First-principles data

Compound  Case  Theory  Ge-O distance (bond to the leaving group) [Å]  Magnitude of the imaginary frequency [cm-1]
the second transition state in the aqueous cleavage of the Ge-O bond of Ge(OH)3-OSiH3 (a cluster model of SiGe's oxide) by HF  no further explicit waters, etchant at 1 mol/L, associative path; at this point: H transfer  B3LYP-D4/C-PCM  2.011  1307
second transition state for cleavage of the Ge–O bond in the GeO₂ cluster model Ge(OH)₃-OGe(OH)₃ by HF₂⁻ in water  4 further explicit waters, etchant at 1 mol/L, associative path; at this point: H transfer  B3LYP-D4/C-PCM  1.970  388